Calculated properties

Within PBE, Mg$_2$CdPCl$_3$ [P4/mmm, No. 123] is found to have a lattice constant a of 5.429 Å, a lattice constant c of 5.207 Å, a density of 3.228 g/cm³, a mean distance to the nearest neighbour of 2.619 Å and a mean distance from Cl to its 4 nearest neighbours of 2.678 Å. A slab model of the (11$\bar{2}$0) surface of Ga$_2$AlAs$_3$ (about 8 Å thick ({110} on the underlying cubic axes)) was studied in PBEsol, where its ionization potential equals 5.14 eV. In experiments on HfO2 (phase not stated), the electron affinity is 2.7 eV. The (001) face of HfO$_2$ [Pbca, No. 61] (5.0 Å film) was studied in vdW-DF-cx, where its electron affinity equals 4.08 eV. Within optB88-vdW, a slab model of the (001) surface of TaC (about 11 Å thick, with Nb for the outermost Ta) is found to have a calculated band gap of 0.00 eV.